Computed values

Within DFT-r2SCAN, Nb3TaNa4N8 in P-4 is found to have a calculated minimum direct band gap of 2.850 eV. Within DD-r²SCANH, fluorosilane in P21/c (+2.25% shear strain between [001] and [010]) is found to have a calculated minimum direct band gap of 10.54 eV.